Calculated properties

Task: estimate the HSE06 result for Al on Ti's site next to F on O's site in anatase TiO2 (space group I41/amd) (charge +1, spin 1/2, about C1 symmetry, nucleus: Ti with 6 O at 1.84 to 2.07 Å, 2.07 Å from the atom with the most spin) (remark: a lower, rearranged state exists).
Answer: ⁴⁷Ti isotropic hyperfine coupling constant 3.32 MHz, dipolar hyperfine constant T for ⁴⁷Ti (A∥ = a<sub>iso</sub> + 2T) -0.21 MHz, e²qQ/h of ⁴⁷Ti 19.0 MHz, asymmetry parameter η 0.13, ∫(ρ↑ − ρ↓) dV over the atom's Voronoi cell -0.024 electrons and l = 0 projected spin population in the atom's PAW sphere -0.001 electrons